Q: What does DFT-HSE06 give for a lithium-on-lanthanum substitution in hexagonal lanthanum oxide (remark: r2SCAN misplaces the host's 4f levels; the host's gap may be too narrow)?
A: The transition level (0/2−) above Ev is 1.48 eV and the transition level (0/2−) below Ec is 3.75 eV.